Crystal	Space group	System	Theory	Remark	Surface energy per unit area [J/m^2]
C1 Si2 (110)	Imma, No. 74	11.3 Å slab	PET-OMat-S (machine-learned potential)	-	1.09
GaInO3	R-3	(0001) surface, 9.4 Å film	DFT-r2SCAN	-	1.32
Ag1 Ti3 (111)	Pm-3m, No. 221	9.3 Å slab	DFT (LDA)	doubtful: it includes the strain energy of another functional's geometry	2.00
ordered W0.5Mo0.5 (010)	Cmmm, No. 65	4.5 Å slab	DFT-r2SCAN	-	3.16
Ta2 Zr1 (100)	I4/mmm, No. 139	8.4 Å slab	EAM (force field)	-	2.10
ordered Zr0.5Hf0.5O2 (100)	I-4m2, No. 119	4.0 Å slab	DFT-PBE	-	0.79
As1 Ga3 P2 (100)	I-4m2, No. 119	7.7 Å slab	DFT-PBE	doubtful: it includes the strain energy of another functional's geometry	0.65
gamma-MoC	P-6m2	(11-20) surface, 7.3 Å film	DFT (LDA)	doubtful: it includes the strain energy of another functional's geometry	3.81